Computed values

capacitor stack at 0 V (film: wurtzite Ga$_{0.67}$Sc$_{0.33}$N (0001), both electrodes: Hf (0001)), 8 cation layers thick, ordered alloy with zigzag minority-cation chains, hcp Hf strained to match the film, single domain
functional: r²SCAN+rVV10
remark: not checked against measurements; an interface reacted; rough, as the potential in the film isn't linear
D at the film center: 119.0 μC/cm²

shorted FeCAP made of (111)-oriented Pca21 Hf$_{0.5}$Zr$_{0.5}$O$_{2}$ and Ru(0001) electrodes, 6 cation planes thick, ordered alloy, hcp Ru strained to fit the film, abrupt single-domain model, polarization counted from cubic fluorite, with Sr in place of all the outermost cations and 1 O removed for each outermost cation at its top interface, polarized toward the top interface
functional: r²SCAN+rVV10
remark: not checked against measurements; rough, as the potential in the film isn't linear
D at the film center: 35.7 μC/cm²